| compound | case | method | remark | mean initial-state Ti 2p binding-energy shift (relative to the mean line inside the electrode) [eV] | lowest initial-state Ti 2p binding-energy shift (relative to the mean line inside the electrode) [eV] | highest initial-state Ti 2p binding-energy shift (relative to the mean line inside the electrode) [eV] |
|---|---|---|---|---|---|---|
| amorphous SiO₂ capacitor with TiN(001) electrodes and 1.7 excess O atoms per nm² | model's 38 Ti atoms bonded to six N in the electrode in a stack | PBEsol on r²SCAN geometries | atoms' shifts narrowly missed their lab check; one small model of the interface | -0.03 | -0.16 | 0.10 |
| orthorhombic Hf₀.₅Zr₀.₅O₂ sandwiched between two TiN(111) electrodes with 5.6 extra O/nm² | model's 39 Ti atoms bonded to three N and three O in the electrode in a stack | PBEsol on r²SCAN geometries | atoms' shifts narrowly missed their lab check; one small model of the interface; the oxide has a head-to-head domain wall | 0.05 | -0.04 | 0.24 |